According to DFT (r2SCAN), an Si₂=N• dangling bond with added H near the polar-face Si₃N₄/GaN interface (5.3 Å inside the a-Si₃N₄ layer, measured from interface 1 with the Ga-face (0001) of GaN) (remark: one site in one model; a lower structure may be missing; a form with H as a separate proton is probably lower; not checked against measurements) has a H dissociation energy to an interstitial site 1.8 Å into a-Si₃N₄, EF at the GaN VBM (positive if bound) of -1.80 eV.